Q: What does PET-OMat-S (machine-learned potential) give for BaFCl (P4/nmm) (-1.5% isotropic strain within the (100) plane)?
A: The E(ε) − E(0) is 2.600 meV per atom and the mean in-plane stress (negative in compression) is -1.161 GPa.

Task: estimate the MACE-MPA-0 (machine-learned potential) result for BiCoO3 (R3c) (+2% biaxial strain in the (0001) plane) (remark: doubtful: it relaxed to a cell whose proportions differ from the given one's by over 8%).
Answer: E(ε) − E(0) 6.309 meV per atom and mean in-plane stress (negative in compression) 3.972 GPa